crystal  symmetry  theory  compression modulus [GPa]
tetragonal RuPdAl2  #123  r2SCAN  195
orthorhombic SrLa3Se4  #65  r2SCAN+rVV10  68